Q: What does r2SCAN+rVV10 give for an S atom (in F3S; bonded to 3 F, and to Ge of the surface) of reacted SF4 (split into F3S (on Ge) and F (on Si)) on Si0.5Ge0.5(100)-(2×1) with the dangling bond of every dimer atom saturated by one H (surface coverage 0.82 nm⁻²) (remark: one random arrangement of the alloy; other products may be lower)?
A: The shortest bond length S-F is 1.59 Å, the longest bond length S-F is 1.75 Å, the bond length S-Ge (to the surface) is 2.33 Å and the height above the adsorbate-free surface's top heavy atom is 2.3 Å.